DFT results

With r²SCAN, we obtain for V3InC2 [P63/mmc] (remark: metallic, and in good metals electrons carry most of the heat) an electronic contribution to the thermal conductivity at 300 K (Wiedemann–Franz law) of 24 W m⁻¹ K⁻¹, a Pugh ratio (K/G) of 1.36, a P-wave velocity VP of 7.19 km/s, a shear wave velocity of 4.38 km/s, an average sound velocity of 4.84 km/s, a characteristic Debye temperature Θ of 634 K and a minimum lattice thermal conductivity κ_min of 1.7 W m⁻¹ K⁻¹.

Calculations on dialuminum tritelluride [Cc] with r2SCAN+rVV10 yield an effective hole mass along a direction tilted 12° from the c axis of 0.40 m_e, a hole effective mass at 12° from the normal to the bc plane of 1.6 m_e and a hole effective mass along the b axis of 4.4 m_e.